DFT results

Calculations on Rh(CH₃C(O)CHC(CH₂)O)(CO)₂/Rh(100) with rev-vdW-DF2 yield a net atoms-in-molecules (AIM) charge of the adsorbate of -0.85 e, a ΔWF on adsorption, 1.82 nm² per adsorbate of -0.21 eV and a highest harmonic wavenumber of the adsorbate of 3082 1/cm.
With rev-vdW-DF2, we obtain for NH₂NH adsorbed on the (211) face of iridium after preadsorption of 1.6 C5H4CH3 groups per nm² (1.82 nm² of surface per periodic cell) a net atoms-in-molecules (AIM) charge of the adsorbate of -0.16 e, an adsorption-induced work function change of -0.25 eV and a highest harmonic wavenumber of the adsorbate of 3373 1/cm.